compound; system; theory; remark; result
dissociation of adsorbed Zn(C₂H₅) into adsorbed Zn and C₂H₅ on the Co(0001) surface; -; rev-vdW-DF2; this method puts whole depositions too far uphill; reaction energy (each species adsorbed separately) -0.06 eV
reaction Rh(Me-amd)* + H* → Rh* + HMe-amd* on Al/Rh-terminated RhAl(110); HMe-amd: N,N'-dimethylacetamidine, Me-amd: N,N'-dimethylacetamidinate; optB88-vdW//rev-vdW-DF2; this method puts whole depositions too far uphill; reaction energy (each species adsorbed separately) 0.37 eV
the reaction AlH2(acac)* → AlH(acac)* + H* on Al/Ir-terminated IrAl(110); acac: acetylacetonate; RPBE//rev-vdW-DF2; "this method puts whole depositions too far uphill; a bond is so stretched that an adsorbate may be little more than its pieces"; reaction energy (each species adsorbed separately) -0.17 eV
Nb(CH₃O)* ⟶ Nb* + CH₃O* dissociation on the Si-terminated (10-12) facet of NbSi₂; -; rev-vdW-DF2; "this method puts whole depositions too far uphill; the surface itself rearranges"; reaction energy (each species adsorbed separately) 0.53 eV
phosphorus-doped oxide (PSG) with 1 P per 8 Si (Si₃₂P₄O₇₄ cell); reaction P=O + NH3 → P(NH2)-OH of one molecule with one P=O bond, lowest found in a search over such bonds; PBE0-D3(BJ) on r²SCAN+rVV10 geometries; "the same calculation in r2SCAN+rVV10 missed its lab check on reaction energies; the glass is a bond-switching model"; reaction energy (from the free gas and the empty glass, negative if favourable) 0.04 eV
a-TiO₂ with a surface OH coverage of 4.1 per nm²; "reaction EtOH → OEt* + H* (by O-H scission; EtOH = ethanol), 1.46 nm² cell"; rev-vdW-DF2//r²SCAN+rVV10; "not checked against measurements; one patch of a glass that a learned potential made"; reaction energy (from the separated reactants to the adsorbed products) -0.65 eV
dried amorphous SiO2, with strained, exposed Si and 1.4 free OH per nm²; "reaction PH2(tBu) → C4H10P* + H* (by P-H scission, with the H going to the surface's O, opening one of the surface's Si-O bonds; PH2(tBu) = (tert-butyl)phosphine), 1.45 nm² cell"; r²SCAN+rVV10; "not checked against measurements; one patch of a glass that a learned potential made; the slab has a lower form"; reaction energy (from the separated reactants to the adsorbed products) -1.36 eV
β-Si₃N₄(0001) with a NH₂ coverage of 6.0 nm⁻² and a NH coverage of 6.0 nm⁻²; etch step (*N)2(*NH)Si(NH2) + HCl(g) → (*N)(*NH)SiCl(NH2) + *NH (HCl breaking the Si-N back bond (to *N)), 1.50 nm² cell; ωB97M-V//r²SCAN+rVV10; not checked against measurements; reaction energy (from the separated reactants to the product) 0.57 eV
MoO₂Cl₂* + H* -> MoO₂Cl* + HCl* step on the Si-terminated Mo₃Si(110) slab; -; rev-vdW-DF2; this method puts whole depositions too far uphill; reaction energy (each species adsorbed separately) 0.74 eV
CH₃C(CH)CH₂(ads) → CH₃C(C)CH₂(ads) + H(ads) on Al-terminated Al₃Ta(110); -; r²SCAN+rVV10//rev-vdW-DF2; not checked against measurements; reaction energy (each species adsorbed separately) 0.38 eV
MoF₆* + B* → MoF₅* + BF* on Mo(110) (23.2 B/nm² precoverage); 1.12 nm² cell; rev-vdW-DF2; "this method puts whole depositions too far uphill; a ligand has nearly left the adsorbed molecule"; reaction energy (each species adsorbed separately) -2.09 eV
a-HfO₂ with a surface OH coverage of 6.7 per nm²; "reaction O-H* + Hf(NMe2)4 → O-Hf(NMe2)3* + HNMe2 (Hf(NMe2)4 = tetrakis(dimethylamido)hafnium) at a full inhibitor layer of ethanethiol (bound by EtSH + OH* → C2H5S* + H2O; 3.3 per nm²), less one molecule per cell,, 1.19 nm² cell"; ωB97M-V//r²SCAN+rVV10; "not checked against measurements; one patch of a glass that a learned potential made"; reaction energy (from the separated reactants to the adsorbed products) -2.05 eV
the reaction SiIN(CH3)2* → N(CH3)2* + SiI* on Si/Ti-terminated C54-TiSi2(131) (axes a < b < c); -; RPBE//rev-vdW-DF2; "not checked against measurements; a bond is so stretched that an adsorbate may be little more than its pieces; the surface itself rearranges"; reaction energy (each species adsorbed separately) 0.83 eV
the reaction Ru(CH2CHCHCH2)(CO)2* → Ru(CH2CHCHCH2)(CO)* + CO* on Ru(0001); -; rev-vdW-DF2; this method puts whole depositions too far uphill; reaction energy (each species adsorbed separately) -0.35 eV
bare Si(001)-2×1 surface; "reaction PH3(g) → PH2* + H* (dissociative adsorption; PH2 goes to the Si atom and H to the Ge atom) at neighbouring atoms of two dimers in one row (bare Si and bare Ge), 2.36 nm² cell"; HSE06-D3(BJ)//r²SCAN+rVV10; "not checked against measurements; a state with two lone dangling bonds may have a lower, spin-polarized form"; reaction energy (from the separated reactants to the product) -1.81 eV
BPSG dielectric containing three boron and two phosphorus atoms per 14 silicon atoms (represented by Si₂₈B₆P₄O₇₅); reaction P-O + H2O → P-OH + H-O of one molecule with one P-O bond, at one 1.58 Å bond picked for a low product, with the attacked P bonded to 4 O, and the leaving O to 1 P and 1 Si at an angle of 122° to the bond; PBE0-D3(BJ) on r²SCAN+rVV10 geometries; "the same calculation in r2SCAN+rVV10 missed its lab check on reaction energies; the glass is a bond-switching model; other bonds change too"; reaction energy (from the free gas and the empty glass, negative if favourable) -0.71 eV